First-principles data

formula & space group & method & magnetic moment per atom [μB per atom] \\
\hline
Pd$_{2}$HgKF$_{8}$ & P$\bar{1}$ & r²SCAN & 0.08 \\